DFT results

Within PET-OMAD-S (machine-learned potential), MgPb3Se4 in Pm-3m (remark: doubtful: the cell and its end members may not have kept one structure) is found to have an enthalpy of mixing ΔH$_{mix}$ from the Fm$\bar{3}$m end members PbSe and MgSe of 75.74 meV/atom.